Compound  Space group  System  Theory  Result
monoclinic IrP2 (iridium diphosphide)  P2_1/c  -  HSE06  calculated smallest direct gap 2.179 eV
monoclinic Zn3P2O8  C2/c  +2.4% [001] uniaxial strain, lateral dimensions fixed  PBE  mean electron effective mass 0.44 m_e